According to rev-vdW-DF2, SiCl4(a) → SiCl3(a) + Cl(a) on Si-terminated TaSi2(10-12) predosed to a coverage of 6.5 Br atoms/nm² (1.53 nm² cell) (remark: the barrier may be too high, as the path starts above the reactants' lowest state; the layer rearranges into a higher form than its reference, and a lower one may exist; DFT didn't follow the whole path) has a Si-Cl distance in the transition state (breaking bond) of 2.16 Å, a magnitude of the transition state's imaginary frequency (rigid slab) of 85 cm-1, a net Bader charge on the adsorbate in the transition state of -0.33 e and a zero-point correction to the forward barrier of -0.02 eV.